{"compound": "Si6GeC5", "space_group": "P31m", "method": "LDA", "calculated largest eigenvalue gap in the neighborhood of the Fermi level [eV]": 1.453, "calculated E_LUMO − E_HOMO [eV]": 1.453}
{"compound": "TaNbWSi6", "space_group": "P2", "system": "Ge substituting for Si (next to 1 Nb, 9 Si, 1 Ta and 3 W), 1 in 24", "method": "r²SCAN", "remark": "doubtful: it includes the strain energy of another functional's geometry", "ΔE_sub [eV]": 0.58}
{"compound": "ordered W₀.₅Mo₀.₅Ru₃", "space_group": "P-6m2, No. 187", "system": "neutral W on the Ru site (W_Ru) (site 2 of 2), 24-atom host supercell", "method": "GGA-PBE", "mean outward displacement of first-shell atoms from the defect site [Å]": 0.019, "largest atomic shift in the host crystal [Å]": 0.113}
{"compound": "ordered Mg₀.₅Cd₀.₂₅Zn₀.₂₅Te", "space_group": "P1, No. 1", "system": "Al substituting for Zn (Al_Zn) (site 2 of 2), sublattice concentration 1/4", "method": "GGA-PBE", "a [Å]": 8.763, "b lattice parameter [Å]": 8.770, "length of lattice vector c [Å]": 9.136, "average bond length at the dopant site (4 nearest neighbors) [Å]": 2.743, "ΔV_atom/V_atom [%]": 0.928}
{"compound": "Li₂ZrMoO₆", "space_group": "R-3, No. 148", "method": "HSE06@PBE", "calculated band gap [eV]": 3.99}
{"compound": "SrSnP", "space_group": "P4/nmm, No. 129", "system": "(100)-oriented surface, 8.6-Å-thick slab", "method": "GGA-PBEsol", "WF [eV]": 3.43}
{"compound": "ordered NaTa₀.₅Nb₀.₅O₃", "space_group": "P4/m, No. 83", "method": "GW (G₀W₀@PBE)", "calculated band gap [eV]": 3.08}
{"compound": "TaVNbWO₈", "space_group": "Imm2, No. 44", "system": "(010)-oriented surface, 10.2-Å-thick slab", "method": "r²SCAN", "remark": "doubtful: the cell isn't fully relaxed", "N(E) within ~0.2 eV of EF [states/eV per atom]": 0.425}